{"compound": "ZnInGaO4", "space_group": "R3m", "system": "Pt on Zn's site, ordered model, charge +2, 2 unpaired electrons, no free-carrier scattering, 1e20 defects/cm³", "method": "HSE06 (partly with r²SCAN force constants) + T-matrix and Boltzmann transport", "remark": "the same calculation in r2SCAN missed its lab check on dopants that give free carriers; the defect's scattering is probably a little low; leaves out scattering by the defect's spin or reorientation; the real, disordered material conducts heat much less well", "mean inverse phonon lifetime at 0.5 THz from defect-induced force-constant changes alone [ns⁻¹]": 0.10, "mean inverse phonon lifetime at 1 THz from defect-induced force-constant changes alone [ns⁻¹]": 2.0, "mean inverse phonon lifetime at 1.5 THz from defect-induced force-constant changes alone [ns⁻¹]": 27, "mean inverse phonon lifetime at 2 THz from defect-induced force-constant changes alone [ns⁻¹]": 120, "mean inverse phonon lifetime at 3 THz from defect-induced force-constant changes alone [ns⁻¹]": 67, "mean inverse phonon lifetime at 4 THz from defect-induced force-constant changes alone [ns⁻¹]": 63}
{"compound": "diamond (C)", "system": "substitutional H (HC), charge +1, H relaxed off the site, no free-carrier scattering, 1e20 defects/cm³", "method": "HSE06 (partly with r²SCAN force constants) + T-matrix and Boltzmann transport", "remark": "the same calculation in r2SCAN missed its lab check on dopants that give free carriers; from a small supercell, whose images affect the defect strongly", "mean inverse phonon lifetime at 4 THz from defect-induced force-constant changes alone [ns⁻¹]": 0.59, "mean inverse phonon lifetime at 6 THz from defect-induced force-constant changes alone [ns⁻¹]": 3.9, "mean inverse phonon lifetime at 8 THz from defect-induced force-constant changes alone [ns⁻¹]": 31, "mean inverse phonon lifetime at 12 THz from defect-induced force-constant changes alone [ns⁻¹]": 110, "mean inverse phonon lifetime at 16 THz from defect-induced force-constant changes alone [ns⁻¹]": 190, "mean inverse phonon lifetime at 24 THz from defect-induced force-constant changes alone [ns⁻¹]": 120}
{"compound": "BN", "space_group": "F-43m", "system": "interstitial As, charge +3, no free-carrier scattering, 1e20 defects/cm³", "method": "r²SCAN + T-matrix and Boltzmann transport", "remark": "this method missed its lab check on dopants that give free carriers; the defect's scattering is probably a little low", "mean inverse phonon lifetime at 3 THz from defect-induced force-constant changes alone [ns⁻¹]": 1.4, "mean inverse phonon lifetime at 4 THz from defect-induced force-constant changes alone [ns⁻¹]": 5.2, "mean inverse phonon lifetime at 6 THz from defect-induced force-constant changes alone [ns⁻¹]": 42, "mean inverse phonon lifetime at 8 THz from defect-induced force-constant changes alone [ns⁻¹]": 250, "mean inverse phonon lifetime at 12 THz from defect-induced force-constant changes alone [ns⁻¹]": 270, "mean inverse phonon lifetime at 16 THz from defect-induced force-constant changes alone [ns⁻¹]": 160}
{"compound": "Ge", "system": "substitutional Y (YGe), charge +1, Y relaxed off the site, no free-carrier scattering, 1e20 defects/cm³", "method": "HSE06 (partly with r²SCAN force constants) + T-matrix and Boltzmann transport", "remark": "the same calculation in r2SCAN missed its lab check on dopants that give free carriers; from a small supercell, whose images affect the defect strongly; rough, as an atom is too loosely held to be harmonic", "mean inverse phonon lifetime at 0.5 THz from defect-induced force-constant changes alone [ns⁻¹]": 0.33, "mean inverse phonon lifetime at 1 THz from defect-induced force-constant changes alone [ns⁻¹]": 22, "mean inverse phonon lifetime at 1.5 THz from defect-induced force-constant changes alone [ns⁻¹]": 55, "mean inverse phonon lifetime at 2 THz from defect-induced force-constant changes alone [ns⁻¹]": 150, "mean inverse phonon lifetime at 3 THz from defect-induced force-constant changes alone [ns⁻¹]": 100, "mean inverse phonon lifetime at 4 THz from defect-induced force-constant changes alone [ns⁻¹]": 38}